DFT results

## YAl2As (P4/mmm)
r²SCAN results
V/N: 21.3 Å³ per atom

## Sm3Mg3Ag2In (P-62m)
PBE results
V/N: 25.4 Å³ per atom